First-principles data

Au3K2 (Immm) | r2SCAN | calculated bandgap 0.0 eV